We ran MACE-MPA-0+D3(BJ) (machine-learned potential) on Al1 Cl6 In1 in C2/c, monoclinic and found that its Hill shear modulus is 10.26 GPa, its Hill Young's modulus EH is 25.91 GPa and its Poisson's ratio (Hill) is 0.263.
When Bi2 Cl8 Hg3 S2 in C2/m, monoclinic (+1.6% biaxial (100) strain at constant perpendicular cell length) is calculated with DFT-LDA (remark: doubtful), the harmonic average of the effective mass of holes over crystal directions is 3.266 m₀.
We ran DFT (PBEsol) on Ce1 Sn1 in Cmcm, orthorhombic (in the CeGa lattice) (remark: doubtful) and found that its density of states within about 0.2 eV of the Fermi energy is 3.545 states/eV per atom.
We ran PET-MAD-S 1.6 (machine-learned potential) on Ga2AlB2N5 in R3m (remark: without LO-TO splitting) and found that its ω_max(Γ) is 1212 cm⁻¹.
We ran r2SCAN meta-GGA on Cs1 Ge1 S3 in P-1, triclinic (remark: doubtful) and found that its electron band mass is 0.85 m₀.
When Al5 Ge1 Pt4 in Cmmm, orthorhombic is calculated with LAK, the density of states within about 0.2 eV of the Fermi energy is 0.272 states/eV per atom.
We ran HSE06 hybrid DFT on In2 S1 Se2 in I4_1md, tetragonal (under an applied pressure of 2 GPa) and found that its onset of the high-absorption region (α ≥ 10/μm) is 3.608 eV, its reflectance at 589 nm is 16.91 %, its refractive index at 589 nm is 2.397, its optical extinction coefficient at a wavelength of 589 nm is 0.000, its refractive index at 193 nm is 2.549 and its optical extinction coefficient at a wavelength of 193 nm is 1.846.
We ran rVV10 on C7H3ClN2O2 in P-1, triclinic (under an applied pressure of 6 GPa) (remark: doubtful) and found that its harmonic average of the effective mass of holes over crystal directions is 3.251 m₀.
When TiNi2Al in Fm-3m (+1.6% biaxial strain in the (001) plane, other dimensions held) is calculated with r2SCAN meta-GGA, the density of states within about 0.2 eV of the Fermi energy is 0.830 states/eV per atom, the average electron speed at the Fermi level is 3.119 10⁵ m/s, the E(ε) − E(0) is 7.057 meV per atom and the mean in-plane stress σ∥ (positive = tensile) is 5.828 GPa.
We ran DFT (PBEsol) on InAlPAs in P3m1 (+3% uniaxial strain along [1-100], other dimensions held) and found that its calculated minimum direct energy gap is 0.609 eV.
When Na1 O7 Sc1 V2 in C2, monoclinic is calculated with HSE06 hybrid DFT, the mean distance between the sodium site and the 4 closest atoms is 2.351 angstrom.
When WTa2S4Se2 in P-6m2 is calculated with rev-vdW-DF2, the average volume per atom is 20.2 A^3/atom.